Calculated properties

Q: What does r²SCAN give for sodium on the silver site in silver subfluoride (Ag2F) (doped with 12.5% sodium) (remark: doubtful: the k-mesh, or the interpolation on it, may be too coarse)?
A: The mean density of states in a window of roughly ±0.4 eV centred on EF is 0.104 states/eV per atom.

Q: What does LDA give for phosphorus on the selenium site (3-fold site) in trigonal As5SbSe2Te7 [P3m1, trigonal] (1-in-6 replacement)?
A: The calculated HOMO-LUMO energy gap ΔEHL is 0.000 eV.

Task: estimate the GGA-PBE result for the (101) surface of RbFe2As2 [I4/mmm] (7.2 Å film).
Answer: net spin moment 0.6 μB/atom

Q: What does GGA-PBE give for sulfur on the nitrogen site in hexagonal Cs3N2Y3 [P-62m, hexagonal] (1-in-6 replacement)?
A: The cell length a is 6.939 Å, the unit-cell edge length c is 7.647 Å, the ⟨d⟩ from the doped site to its 3 NNs is 2.795 Å and the volumetric strain based on volume per atom is 0.212 %.

Q: What does PBE+D3(BJ) give for a 2D slab of monoclinic HfSe2Te2Zr [P2/m, monoclinic] (2-layer)?
A: The nearest-neighbor distance averaged over all atoms is 2.742 Å, the height difference Δz between the highest and lowest atoms is 10.21 Å and the mean interlayer distance is 6.440 Å.

Task: estimate the GGA-PBE result for the (010) face of orthorhombic O4SiSn [Cmmm, orthorhombic] (9.8 Å thick layer).
Answer: nearest-neighbor distance averaged over all atoms 1.863 Å, height difference between the highest and lowest nuclei in the film 8.839 Å and shortest interatomic contact 1.737 Å

Task: estimate the MACE-MPA-0 (machine-learned potential) result for the (010) face of orthorhombic CMo2 [Pbcn, orthorhombic] (6.0 Å thick layer).
Answer: E_surf 2.9 J/m2

Task: estimate the PBEsol+D3(BJ) result for monoclinic P2Se3 [C2/m, monoclinic] (remark: doubtful: the gap is so narrow that the bands may be inverted).
Answer: harmonic mean of the directional hole effective masses 0.179 mₑ